Simulation summary

Formula, Symmetry, System, Functional, Remark, Calculated widest band gap in the vicinity of the Fermi level [eV], Calculated E_gap (HOMO-LUMO) [eV]
Pb5SSe3Te, Cm, -, DFT-PBEsol, -, 0.271, 0.271
YSc3In2N6, P-3m1, "neutral N vacancy (next to 3 In and 3 Y), 36-atom cell", r²SCAN+rVV10, "doubtful: the moment doesn't fit the electron count, so bands are partly filled on this k-mesh", 0.900, 0.000